Computed values

Al2Cr3VC2 (P3m1, no. 156)
functional: r2SCAN
log moment slope with log volume: 2.75
hydrostatic bulk modulus: 158 GPa

FeF6 (C2/c, no. 15)
functional: r2SCAN+U+rVV10 shifted to the HSE06 gap
onset of direct absorption at 1 per μm: 2.98 eV
theoretical onset above band gap: 0.05 eV
onset of direct absorption at 10 per μm: 3.38 eV
direct absorption at 589 nm: 0.00 per μm
efficiency of an ideal solar cell 0.5 μm thick by direct absorption: 4.0 %

NbCs2I4Br2 (I4/mmm, no. 139)
functional: r2SCAN+rVV10
quadrupole coupling size (Nb): 54.7 MHz
highest NQR line (Nb): 9.12 MHz
field gradient Vzz (I): 29.0 ×10²¹ V/m²
field gradient's asymmetry (I): 0.28
quadrupole coupling size (I): 483 MHz
highest NQR line (I): 143 MHz

PdCo3La2As4 (P-4m2, no. 115)
functional: r2SCAN
states at the Fermi level: 0.39 per eV per atom